First-principles data

formula & symmetry & method & result \\
\hline
CrH$_{2}$P$_{3}$O$_{10}$·2H$_{2}$O & P2/c, no. 13 & HSE & maximum absolute site-projected moment within Cr spheres 2.44 μ_B \\
TiCoSr$_{4}$O$_{8}$ & Cmmm, no. 65 & r2SCAN+U & electron effective mass along the c axis 3.2 m_0; m$_{e}$* along a 3.2 m_0; m$_{e}$* along b 20 m_0 \\
NpScLaO$_{6}$ & P-31c, no. 163 & r²SCAN & shear elastic modulus 47.2 GPa; modulus of elasticity in tension 126 GPa; lateral contraction ratio ν 0.33; density 6.36 g/cm^3; bulk modulus of elasticity 116 GPa; elastic anisotropy index Aᵁ 0.77 \\
C$_{17}$H$_{18}$N$_{2}$O$_{2}$ & P-1, no. 2 & r2SCAN+rVV10 & electron effective mass at 9° from the a axis 0.80 m_0; electron m* at 15° relative to the c axis 4.2 m_0; conduction-band effective mass along the ac-plane normal 11 m_0 \\
NpTl$_{2}$I$_{2}$Cl$_{4}$ & C2/m, no. 12 & r2SCAN+rVV10 shifted to the HSE06 gap & calculated E$_{onset}$ − E$_{g}$ 0.29 eV; absorption threshold for vertical transitions at α = 10 μm⁻¹ 4.36 eV; direct optical absorption coefficient α at λ = 589 nm 0.00 per μm; photovoltaic efficiency limit of a 0.5 μm film from direct optical transitions 7.3 % \\
La2MgH8 & Immm & r²SCAN & calculated energy band gap 1.85 eV \\
Sn$_{5}$La$_{4}$Si$_{2}$ & P2/m, no. 10 & r²SCAN & single-crystal elastic constant C46 5.7 GPa \\
Rb2MnGeCl6 & Fm-3m & r2SCAN+U+rVV10 & conduction-band density-of-states effective mass 1.2 m_0; effective density of states for electrons at T = 300 K 3.2e+19 cm⁻³; energy separation to the next conduction band of the same spin 0.48 eV; hole effective mass m$_{h}$* 1.1 m_0; density-of-states mass m$_{d}$* for holes 2.3 m_0; effective density of states for holes at T = 300 K 8.5e+19 cm⁻³ \\
In$_{2}$Ba$_{6}$O & Fm-3m, no. 225 & r²SCAN & plasma energy ħω_p 2.01 eV; root-mean-square Fermi velocity 2.36 ×10⁵ m/s; interconnect figure of merit ρλ 30.8 ×10⁻¹⁶ Ω m²; spin polarization of the current 37 % \\
Au$_{4}$Ca$_{3}$P$_{2}$ & C2/m, no. 12 & r²SCAN & Au 5d orbital occupancy per atom 9.7; normalized first moment of the occupied Au 5d projected density of states about E$_{F}$ -4.84 eV; P 3p orbital occupancy per atom 4.4; normalized first moment of the occupied P 3p projected density of states about E$_{F}$ -3.23 eV \\
(NH3OH)C3H2O2N9 & P1 & r2SCAN+rVV10 & C 2p orbital occupancy per atom 1.8; DOS-weighted average of E − E$_{VBM}$ over occupied C 2p states -6.51 eV; H 1s orbital occupancy per atom 0.4; DOS-weighted average of E − E$_{VBM}$ over occupied H 1s states -8.06 eV; O 2p orbital occupancy per atom 4.5; DOS-weighted average of E − E$_{VBM}$ over occupied O 2p states -4.04 eV \\
Pd6CuAl5 & Immm & r²SCAN & volume-normalised absorption cross-section of a small spherical particle in water over 400–700 nm 39 μm²/μm³; volume-normalised absorption cross-section of a small spherical particle in water over 700–1350 nm 1.6 μm²/μm³ \\
NbTl$_{3}$F$_{8}$ & P6$_{3}$mc, no. 186 & r²SCAN & ΔE$_{hull}$ 0.0 meV/atom; cohesive energy 4.37 eV atom⁻¹; density 6.88 g/cm^3; spin-orbit-corrected formation energy per atom -2.675 eV atom⁻¹ \\
BiCo2BP2O10 & P21/m & r2SCAN+U & V$_{zz}$(P) 2.17 ×10²¹ V/m²; η of the EFG at P 0.35 \\
rubidium hydrosulfide (RbSH) & R3m, no. 160 & r2SCAN+rVV10 & shortest H–S bond length 1.35 Å; shortest Rb–S bond length 3.41 Å \\
LiSrAgGeS4 & I-4 & r²SCAN & atomic volume 21.8 Å³ per atom \\
Ti3IrPtIn3 & P-6 & r²SCAN & shortest Ti–Ir bond length 2.65 Å; shortest Ti–Pt bond length 2.74 Å; shortest Pt–In bond length 2.87 Å \\
BiAuAg$_{14}$ & Amm2, no. 38 & r²SCAN & DOS at the Fermi level (SOC included) 0.27 per eV per atom \\
Ni2IrTe6 & P-31m & r2SCAN+rVV10 & ε$_{2}$^inter(3 eV) 11; ε$_{2}$^inter(5 eV) 6.7 \\
Sc$_{3}$As$_{2}$P & P-3m1, no. 164 & r²SCAN & bulk resistivity times mean free path along the axis where the product is largest 50.1 ×10⁻¹⁶ Ω m² \\
PuB4 & P4/mbm & r²SCAN & single-crystal elastic constant C11 455 GPa; single-crystal elastic constant C12 66.8 GPa; single-crystal elastic constant C13 33.5 GPa; single-crystal elastic constant C33 441 GPa; single-crystal elastic constant C44 145 GPa; single-crystal elastic constant C66 162 GPa \\
Pb$_{3}$Li$_{14}$Cs$_{2}$O$_{14}$ & Immm, no. 71 & r²SCAN & compression modulus 81 GPa \\
RuNiGe & Cm, no. 8 & r²SCAN & ε′(633 nm) -2.2; imaginary part of the dielectric function at 633 nm 25 \\
AcMgRbCl$_{6}$ & P-31c, no. 163 & r2SCAN+rVV10 & shortest Mg–Cl bond length 2.52 Å; shortest Ac–Cl bond length 2.89 Å; shortest Rb–Cl bond length 3.23 Å \\